Calculated properties

Calculations on TiHf2SiO8 in I-4m2 with PBE+U (remark: doubtful: it includes the strain energy of another functional's geometry) yield an excess enthalpy over a mechanical mixture of I41/amd HfSiO4 and I41/amd HfTiO4 of 9.892 meV per atom.